{"formula": "2H-MoSe2 (space group P63/mmc) with Nb replacing 2% of the Mo atoms (3.2×10²⁰ cm⁻³)", "case": "layered bulk, periodic dopants (q = 0), undoped r2SCAN+rVV10 cell, w/o SOC", "xc": "TASK on r2SCAN+rVV10 geometries", "remark": "the same calculation in HSE06 missed its lab check", "optical effective mass of the holes [m_e]": 0.935, "unscreened plasma energy [eV]": 0.690}
{"formula": "copper disulfide (CuS2)", "sg": "Pnnm, No. 58", "xc": "r2SCAN + SOC", "remark": "not checked against measurements", "ballistic conductance per area (across the (111) plane) [×10¹⁵ S/m²]": 0.616, "ballistic conductance per area (mean over all planes) [×10¹⁵ S/m²]": 0.613}